Calculated properties

Formula	Symmetry	System	Method	Remark	Result
As2MgO8Zn2	P21/c	Mo substitutional on As	r2SCAN with HSE06 band edges	-	ε(1+/0) − Ev 3.97 eV; Ec − ε(1+/0) 0.92 eV; ε(0/1−) − Ev 4.26 eV; Ec − ε(0/1−) 0.63 eV
(001) HfO8SrV2 surface	C2/m	outermost layer a half layer of Sr, subsurface O, from the bulk band edges	hybrid DFT (HSE06)	-	electron affinity χ 1.84 eV
L12 AlCu3	-	P as a dilute alloying solute	DFT (r2SCAN)	it replaces Al; with a chemical potential of -0.61 eV for the replaced atom	solution energy relative to the elemental solute 0.40 eV
ordered Mg0.5Cd0.5Te	R3m	Cd-on-Mg antisite, at the defect's most favorable μ limit	r2SCAN+rVV10 with HSE06 band edges	-	charge-state 0 formation energy (EF at the VB maximum) -0.01 eV
(111) HgRbSbSe3 surface	P21/c	outermost layer RbHgSe, subsurface Se, from the bulk band edges	hybrid DFT (HSE06)	-	E_vac − E_VBM 5.11 eV
tetragonal garnet CaGeO3	-	La substitutional on Ca, Wyckoff position 8e (0, 0.25, 0.37), at the chemical potential limit most favorable to the defect	r2SCAN with HSE06 band edges	-	charge-state +1 formation energy (EF at the VB maximum) -2.77 eV; charge-state -1 formation energy (EF at the VB maximum) 5.67 eV
F3Rh	R-3c	self-localized hole	DFT (r2SCAN)	no self-trapped carrier was found	stabilisation energy of the self-trapped state 0.00 eV
Al0.369In0.631P	F-43m	random solid solution	hybrid DFT (HSE06)	-	calculated band gap including spin-orbit coupling 2.27 eV; calculated Eg bowing factor 0.69 eV
monoclinic ZrO2	P21/c	N on O's site next to Ta on Zr's site	DFT (r2SCAN)	N_O–Ta_Zr(+6) may not be converged	pair binding energy (energy cost of separating the pair) for N_O^{5+} + Ta_Zr^{1+} → (N_O–Ta_Zr)^{6+} -1.09 eV
(103) Ag2Ge2Nd surface	I4/mmm	outermost layer Ag, subsurface Ge	DFT (r2SCAN)	-	perpendicular relaxation of the outermost silver atoms away from the slab's central plane -0.31 Å
Ag2In2SeS3	C2	S vacancy, site 2b at 0 0.25 0.5	DD-RSH-CAM	further charges may be stable	ε(2+/0) − Ev 0.60 eV; Ec − ε(2+/0) 1.18 eV
Ca10Pt7Si3	P63/mcm	(0001) surface, ending in half a plane of Ca over 3 Pt	DFT (r2SCAN)	-	specific surface energy 0.94 J m⁻²
(100) P4Sr3 surface	Fdd2	outermost layer P, subsurface P and 3 Sr	r2SCAN+rVV10	-	height of occupied surface states above the valence-band maximum (VBM) 0.45 eV; direction-averaged surface stress (tensile positive) -0.9 N/m
(20-3) P3Sr surface	C2/m	outermost layer SrP5, subsurface SrP, from the bulk band edges	DFT (r2SCAN)	-	E_vac − E_VBM 3.99 eV
(111) CaGa4O7 surface	C2/c	outermost layer O, subsurface Ca, Ga and O, from the bulk band edges	DFT (r2SCAN)	-	E_vac − E_VBM 6.77 eV
AgF4NaZn	Imma	Ag monovacancy	r2SCAN with HSE06 band edges	further charges may be stable	full width at half maximum of the emission band at room temperature for electron capture at charge 0 0.69 eV
La2Si3O9	C2/m	(11-2) surface, ending in O over O and 2 O	DFT (r2SCAN)	-	height of occupied surface states above the valence-band maximum (VBM) 0.38 eV; energy of the lowest unoccupied surface state below the CBM 0.10 eV; direction-averaged surface stress (tensile positive) 0.7 N/m
AlFeIrTi	F-43m	Ge substitutional on Al, at the defect's most favorable μ limit	r2SCAN with HSE06 band edges	-	charge-state +1 formation energy (EF at the VB maximum) 0.03 eV; charge-state 0 formation energy (EF at the VB maximum) 1.65 eV
(10-10) anti-CdI2-type OTi2 surface	-	outermost layer a half layer of O, subsurface Ti	DFT (r2SCAN)	-	work function 4.10 eV
(101) Fe7N2Sn surface	P4/mmm	outermost layer a half layer of FeSn, subsurface Fe2N	DFT (r2SCAN)	-	perpendicular relaxation of the outermost iron atoms away from the slab's central plane -0.35 Å; perpendicular relaxation of the outermost tin atoms away from the slab's central plane 0.11 Å
HfCuSiAs	P4/nmm	(100) surface, ending in HfCuSiAs over HfCuSiAs	DFT (r2SCAN)	-	specific surface energy 1.80 J m⁻²
(10-10) CeInZn surface	P63/mmc	outermost layer ZnIn, subsurface 2 Ce	DFT (r2SCAN)	-	perpendicular relaxation of the outermost zinc atoms away from the slab's central plane 0.01 Å; perpendicular relaxation of the outermost indium atoms away from the slab's central plane 0.11 Å
(011) Al5BaNi2 surface	Immm	outermost layer a half layer of Ba, subsurface Al	DFT (r2SCAN)	-	perpendicular relaxation of the outermost barium atoms away from the slab's central plane 0.00 Å
Co3O6Y	C2/m	F substitutional on O, 8j, frac. coords. 0.23 0.33 0.69, atomic μ fixed by the host's decomposition phases	r2SCAN with HSE06 band edges	further charges may be stable	formation energy ΔEf with the Fermi level at the center of the bandgap 2.20 eV